Calculated properties

* β-MoNi₄, (110) surface, film thickness 12.2 Å: vdW-DF2 density of states within about 0.2 eV of the Fermi level 1.241 states/eV per atom
* orthorhombic GeSi (#62), (001) surface, hydrogen-terminated film, 10.3 Å thick: HSEsol computed smallest direct gap 1.271 eV